DFT results

Formula; System; Method; min. bond length (Ta-F) [Å]; Maximum bond length r_max(Ta–F) [Å]; Shortest Ta–O(hydroxide) distance [Å]; Maximum Ta–O bond length to a hydroxide ligand [Å]; Ta–OH2 bond length [Å]
aqueous [TaF3(OH)2(H2O)]; octahedral, singlet; B3LYP-D4/C-PCM with no outer waters; 1.912; 1.955; 1.873; 1.928; 2.214